Computed values

| Crystal | Case | Functional | Remark | Minimum E_seg with respect to an equivalent bulk Al₃Sc site (negative if bound) [eV] |
|---|---|---|---|---|
| Cu substituting for Sc at the Σ5 (210)[001] symmetric tilt grain boundary in L12 Al₃Sc | 0.89 solute atoms per nm² | RPBE | not checked against measurements | -1.01 |